First-principles data

crystal	space group	functional	volume [Å³/atom]
barium platinate (BaPtO3)	C2/m	vdW-DF-cx	15.3
CaCu3SiGe3O12	R-3	r2SCAN	9.1